Within r2SCAN+U, monoclinic VMg3O4 (P2/c, No. 13) is found to have a rms displacement along one axis at 0 K (Mg) of 0.047 Å, a rms displacement along one axis at 0 K (V) of 0.037 Å and a rms displacement along one axis at 0 K (O) of 0.051 Å.
KTlBr4 (Pnna) was studied in r2SCAN+rVV10 (remark: without LO-TO splitting), where its top optical phonon equals 206 cm-1.
FeGa (R-3m) was studied in r²SCAN, where its rms displacement along one axis at 0 K (Fe) equals 0.042 Å and its rms displacement along one axis at 0 K (Ga) equals 0.044 Å.
Within r²SCAN, ilmenite CdTiO3 (R-3) is found to have a highest polar longitudinal frequency of 743 cm-1.